Formula & Space group & System & Functional & Remark & Result & expt. \\
\hline
AlIn$_{3}$NP$_{3}$ & #8 & - & GGA-PBEsol & - & lowest zone-center optical phonon frequency (negative if imaginary) 52.09 cm-1 & - \\
MgZn$_{5}$S$_{2}$Se$_{4}$ & #8 & - & r²SCAN & - & lowest zone-center optical phonon frequency (negative if imaginary) 50.29 cm-1; ε$_{∞}$ (isotropic average) 5.654; long-wavelength refractive index n$_{∞}$ averaged over polarisation directions 2.378 & - \\
MoF$_{2}$Cl$_{2}$ & #13 & under 4.5 GPa & vdW-DF2 & - & largest atomic spin magnetic moment 1.592 Bohr magnetons & - \\
NaO$_{2}$Cl & #63 & - & SevenNet-l3i5 (machine-learned potential) & doubtful: it relaxed to a cell whose proportions differ from the given one's by over 8% & ΔE$_{f}$ -0.62 eV/atom & NaO2Cl (C2/c): formation enthalpy = -306 kJ/mol (298 K) \\